| compound | case | theory | remark | initial-state O 1s core-level shift (CLS) from the mean O binding energy in the defect-free film [eV] | change in the atom's initial-state O 1s binding energy on introducing the defect [eV] |
|---|---|---|---|---|---|
| amorphous 10:1:1 indium-gallium-zinc oxide | O atom (bonded to 4 In; to 3 In without the defect; 3.98 Å from the defect) at an O vacancy holding one H (charge -1; as H on metal; the missing O was bonded to 3 In and 1 Zn; nearest metals In at 1.7 Å, In at 2.0 Å, In at 2.3 Å, In at 3.5 Å and In at 3.9 Å) | DFT (r2SCAN) | not checked against measurements; a learned potential made the glass; it may ionize in a larger cell; metals trap two of the electrons, and in HSE06 such forms are almost never as stable as charge +1; without the cell's charged background, about 0.2 eV higher per unit of positive charge; with the core hole its sign may differ | 0.02 | 0.03 |
| amorphous In2O3 | O atom (bonded to 4 In; 2.89 Å from the defect) at an O vacancy (charge 0; the missing O was bonded to 4 In; nearest metals In at 1.6 Å, In at 1.8 Å, In at 2.4 Å, In at 2.5 Å and In at 3.7 Å) | DFT (r2SCAN) | not checked against measurements; a learned potential made the glass; with the core hole its sign may differ | 0.02 | 0.08 |
| low-density a-InGaZnO4 (ρ = 5.24 g/cm³) | O atom (bonded to 3 In; 3.39 Å from the defect) at an O vacancy (charge 0; the missing O was bonded to 3 In and 1 Zn; nearest metals In at 1.5 Å, In at 2.0 Å, Zn at 2.8 Å, In at 2.8 Å and In at 3.3 Å) | DFT (r2SCAN) | not checked against measurements; a learned potential made the glass; with the core hole its sign may differ | -0.27 | -0.21 |
| amorphous In-Ga oxide (In:Ga = 1:5) | O atom (bonded to 1 In and 2 Ga; 3.11 Å from the defect) at an O vacancy holding one H (charge +1; as H on metal; the missing O was bonded to 1 In and 2 Ga; nearest metals Ga at 1.8 Å, In at 2.2 Å, Ga at 2.3 Å, Ga at 3.4 Å and Ga at 3.7 Å) | DFT (r2SCAN) | not checked against measurements; a learned potential made the glass; without the cell's charged background, about 0.2 eV higher per unit of positive charge; with the core hole its sign may differ | -0.15 | -0.17 |
| amorphous InGaO_x (In/Ga = 3/1) | O atom (bonded to 3 In; 3.08 Å from the defect) at an O vacancy holding one H (charge -1; as H on metal; the missing O was bonded to 1 In and 2 Ga; nearest metals Ga at 1.7 Å, Ga at 1.9 Å, In at 2.0 Å, In at 3.2 Å and Ga at 3.2 Å) | DFT (r2SCAN) | not checked against measurements; a learned potential made the glass; it may ionize in a larger cell; metals trap two of the electrons, and in HSE06 such forms are almost never as stable as charge +1; without the cell's charged background, about 0.2 eV higher per unit of positive charge; with the core hole its sign may differ | -0.79 | -0.10 |
| amorphous 1:3:2 indium-gallium-zinc oxide | O atom (bonded to 1 In, 2 Ga and 1 Zn; 2.50 Å from the defect) at an O vacancy (charge 0; the missing O was bonded to 1 In and 3 Ga; nearest metals Ga at 1.4 Å, Ga at 1.5 Å, Ga at 2.4 Å, In at 2.4 Å and Ga at 3.2 Å) | DFT (r2SCAN) | not checked against measurements; a learned potential made the glass; with the core hole its sign may differ | 0.50 | 0.15 |
| amorphous In-Zn oxide (In:Zn = 1:1) | O atom (bonded to 2 In and 1 Zn; 3.75 Å from the defect) at interstitial H (charge -1; as a hydroxyl; nearest metals Zn at 2.4 Å, Zn at 2.4 Å, Zn at 2.5 Å, In at 2.7 Å and In at 3.0 Å) | DFT (r2SCAN) | not checked against measurements; a learned potential made the glass; it may ionize in a larger cell; metals trap two of the electrons, and in HSE06 such forms are almost never as stable as charge +1; without the cell's charged background, about 0.2 eV higher per unit of positive charge; with the core hole its sign may differ | -0.35 | -0.12 |
| amorphous 2:1:2 indium-gallium-zinc oxide | O atom (bonded to 1 In, 1 Ga and 1 Zn; 2.71 Å from the defect) at an O vacancy holding two H (charge +2; as one H on metal and a hydroxyl; the missing O was bonded to 2 In, 1 Ga and 1 Zn; nearest metals Zn at 1.9 Å, In at 2.2 Å, Ga at 2.4 Å, In at 2.6 Å and Zn at 3.2 Å) | DFT (r2SCAN) | not checked against measurements; a learned potential made the glass; without the cell's charged background, about 0.2 eV higher per unit of positive charge; with the core hole its sign may differ | -0.15 | 0.00 |